At the r2SCAN meta-GGA level, monoclinic SnAs2O4 (P21/c) shows a band gap pressure coefficient of -172 meV/GPa, a calculated hydrostatic deformation potential of the gap (dE_g/dlnV) of 2.87 eV, a calculated dE_g^dir/d ln V of 2.52 eV and an incompressibility K of 16.6 GPa.